Calculated properties

According to r²SCAN, MnGa (112) in No. 141 has a workfunction of 4.43 eV.